First-principles data

Compound  Symmetry  Case  Theory  Remark  Result
CsRbO2Cl  Cm  -  HSE06 hybrid DFT  doubtful: it includes the strain energy of another functional's geometry  formation enthalpy -1.12 eV per atom
Ra2Na3AgSi2S8  P2  -  DFT (PBEsol)  -  V/N 24.1 Å3/atom
orthorhombic CuFePd3  Cmcm  -  HSE06 hybrid DFT  -  mean density of states in a window of roughly ±0.2 eV centred on E_F 0.303 states/eV per atom; spin polarization near the Fermi level -31.22 %; maximum local spin moment 3.762 μB
MoAs  P-6m2  (11-20) surface, 10.0 Å film  r2SCAN meta-GGA  -  surface energy 1.98 J m-2